Computed values

According to DFT-r2SCAN, Y4As2S3 [P-6m2, no. 187] (remark: without LO-TO splitting) has a highest phonon wavenumber at q = 0 (without LO–TO splitting) of 376 cm⁻¹.

According to SevenNet-0 (machine-learned potential), HfTa5C6 [C2/m] (remark: without LO-TO splitting) has a highest phonon wavenumber at q = 0 (without LO–TO splitting) of 635 cm⁻¹.

At the DFT (LDA) level, Al2NP [P3m1, no. 156] (ε_biax = +1% in the (0001) plane) (remark: without LO-TO splitting) shows a highest phonon wavenumber at q = 0 (without LO–TO splitting) of 651 cm⁻¹.

According to MACE-MPA-0 (machine-learned potential), Pb2CGe [P-4m2] (remark: without LO-TO splitting) has a highest phonon wavenumber at q = 0 (without LO–TO splitting) of 362 cm⁻¹.